Simulation summary

| compound | functional | remark | result |
|---|---|---|---|
| MnTe(0001) (P63/mmc)/Ag3AsSe3(11-20) (R3c) | r²SCAN+rVV10 | - | work of separation (WoS) 0.82 J/m2; minimum atom–atom distance between film and substrate 2.58 Å; interface dipole 0.64 eV |
| HfN(100) (Fm-3m)/ThSe(100) (Fm-3m) | r²SCAN+rVV10 | - | work of separation (WoS) 1.20 J/m2; minimum atom–atom distance between film and substrate 2.79 Å; work function difference (HfN minus ThSe) -0.56 eV |
| P-3m1 TiSe2(0001) on P41212 TeO2(101) | r²SCAN+rVV10 | this method failed a lab check: work of separation | work of separation (WoS) 0.26 J/m2 |
| BL LaI2 | r²SCAN+rVV10 | - | reversible work of separation per unit interface area 0.26 J/m2; tangential stiffness 14.8 GPa/nm; interlayer gap measured between outermost atom centers 3.231 Å |
| F-43m ErAuSn(100) on P-4m2 InGaSb2(100) [zincblende (110)] | r²SCAN+rVV10 | - | work of separation (WoS) 1.14 J/m2; minimum atom–atom distance between film and substrate 2.76 Å; interface dipole -0.63 eV |
| RbLaSe2(0001) (R-3m)/LaCuO2(01-12) (R-3m) | r²SCAN+rVV10 | - | work of separation (WoS) 0.20 J/m2; minimum atom–atom distance between film and substrate 2.85 Å; interface dipole -0.79 eV |
| GaN(0001)A (P63mc)/CaF2(111) (Fm-3m) | r²SCAN+rVV10 | - | work of separation (WoS) 1.05 J/m2; minimum atom–atom distance between film and substrate 1.96 Å; interface dipole -1.45 eV |
| Pnnm FeAs2(001) on P21/c Ba2Bi2O5(100) | r²SCAN+rVV10 | - | work of separation (WoS) 1.07 J/m2; minimum atom–atom distance between film and substrate 1.78 Å; interface dipole 1.32 eV |